Formula; Space group; System; Functional; Remark; Formation enthalpy [eV per atom]
HgAl₄As₄S; R3m; -; r²SCAN; -; -0.6
Zn₃SiGe₂C₃S₃; P31m; P31m chemical order, 33% hetero-pairs; rSCAN; doubtful: it includes the strain energy of another functional's geometry; -0.1